At the DFT-r2SCAN level, LiSr2Be2AlO6 (P-3m1) shows a density of 4.15 g cm⁻³, an energy relative to competing phases of 142 meV/atom and a cohesive energy (E_coh) of 5.63 eV per atom. At the DFT-PBE level, KB2H7 (C2) (no spin) shows a density of 0.94 g cm⁻³ and a cohesive energy (E_coh) of 3.17 eV per atom. At the r2SCAN linear response, Monte Carlo level, Li5Ni3O8 (Cm) (transition: Néel) shows a Néel point calculated by the linear-response method of 121 K. At the r2SCAN+rVV10 level, ZnCP2 (I-42d) shows a V/N of 14.0 A^3/atom. At the DFT-r2SCAN level, FeGeSb2 (I-42d) shows a density of 5.50 g cm⁻³, a cohesive energy (E_coh) of 3.15 eV per atom and a DOS at E_F of 0.068 per eV per atom. According to DD-r2SCANH with spin-orbit coupling, KAgPdF6 (P3m1) has a lowest direct band-to-band transition energy minus band gap in DD-r2SCANH of 0.09 eV. At the r2SCAN+rVV10 level, Ge(SO4)(TeO3) (P3) shows a V/N of 12.9 A^3/atom. At the r2SCAN+rVV10 level, CsCaBi (P4/nmm) shows a V/N of 44.4 A^3/atom. According to r2SCAN+U, NiFe2O2F4 (P42/mnm) has a density of 4.64 g cm⁻³. At the DFT-r2SCAN level, ThOs2O6 (P21/m) shows a formation energy of -1.98 eV per atom. At the DFT-PBE level, LaEuMg (Fmmm) shows a theoretical band gap of 0.00 eV. At the DFT-r2SCAN level, SrPd2AuSi2 (Cmmm) shows a V/N of 18.3 A^3/atom.